Simulation summary

When PdAu3 in I4/mmm is calculated with r2SCAN, the ε2^inter(3 eV) is 9.7 and the ε2^inter(5 eV) is 4.8. We ran r2SCAN+U on cubic Nb₃CrBa₄O₁₂ in Im-3m, No. 229 and found that its asymmetry parameter of the electric field gradient at Nb is 0.00, its Nb NQCC (absolute value) is 1.12 MHz and its highest Nb NQR frequency is 0.186 MHz. When tetragonal AuSc₂Ge₂ in P4/mbm, No. 127 is calculated with r2SCAN, the optical dielectric constant (real part, 633 nm) is 4.7 and the imaginary permittivity ε″ at 633 nm is 22. We ran r2SCAN on cubic Ag₃LiRb₄F₁₂ in Im-3m, No. 229 and found that its E(VB) − E(VB−1) in the spin channel of the valence-band maximum is 0.45 eV. We ran r2SCAN on tetragonal Cu₃Pd₁₂Co in P4/mmm, No. 123 and found that its ωp is 5.55 eV, its square root of the mean-square Fermi velocity is 4.06 ×10⁵ m/s, its electrical resistivity times electron MFP is 8.22 ×10⁻¹⁶ Ω m², its minimum plasma frequency is 5.11 eV, its largest intraband plasma frequency is 5.77 eV and its ρλ along the most favorable axis is 7.65 ×10⁻¹⁶ Ω m². We ran r2SCAN on ScMgZn4 in P6/mmm and found that its lightness in the CIE L*a*b* color space is 76, its a* value is 5, its CIELAB b* (+ yellow, − blue) is -3 and its chroma (C*ab) is 6. We ran r2SCAN on trigonal SnZn₃S₂F₆ in P-3m1, No. 164 and found that its incompressibility is 45 GPa. When MnGe in P63/mmc is calculated with r2SCAN, the ε2^inter(0.5 eV) is 24, the ε2^inter(0.75 eV) is 29, the ε2^inter(1 eV) is 23, the ε2^inter(1.25 eV) is 19, the ε2^inter(1.5 eV) is 16 and the ε2^inter(2 eV) is 14. We ran r2SCAN on Zr2AuIn in I4/mmm and found that its reflectance (λ = 450 nm) is 43 %, its reflectance (λ = 550 nm) is 42 %, its reflectance (λ = 633 nm) is 44 % and its reflectance (λ = 650 nm) is 46 %. When monoclinic Gd₂SCl₄ in C2/c, No. 15 is calculated with r2SCAN, the elastic constant C11 is 62.7 GPa, the elastic constant C12 is 34.2 GPa, the elastic constant C13 is 40.8 GPa, the elastic constant C22 is 77.2 GPa, the elastic constant C23 is 45.3 GPa and the elastic constant C33 is 95.1 GPa. When La3ZnSi in P-1 is calculated with r2SCAN, the elastic constant C11 is 59.7 GPa, the elastic constant C12 is 30.1 GPa, the elastic constant C13 is 29.9 GPa, the elastic constant C22 is 46.4 GPa, the elastic constant C23 is 32.0 GPa and the elastic constant C33 is 62.6 GPa. We ran r2SCAN on orthorhombic NiZr₂Si₃ in Fmmm, No. 69 and found that its ωp is 2.25 eV, its square root of the mean-square Fermi velocity is 4.16 ×10⁵ m/s, its electrical resistivity times electron MFP is 42.4 ×10⁻¹⁶ Ω m², its minimum plasma frequency is 1.93 eV, its largest intraband plasma frequency is 2.40 eV and its ρλ along the most favorable axis is 36.8 ×10⁻¹⁶ Ω m².